dangling bond on a Ge atom bonded to three O, with F added, near the interface of GeO2 on Ge(111), 5.9 Å into the amorphous GeO2 from interface 2; r2SCAN (remark: one site in one model; shallow levels aren't counted; a lower structure may be missing); stable charge q for EV ≤ EF ≤ EC of Ge: 0.00 e
regular Ge–Si bond in the interfacial region of SiO2 on Ge(001), 0.2 Å into the amorphous SiO2 from interface 2, at a site bonded to 2 Ge + 1 O + 1 Si; TASK (remark: one site in one model; shallow levels aren't counted; a lower state of another sort isn't counted); stable charge q for EV ≤ EF ≤ EC of Ge: 0.00 e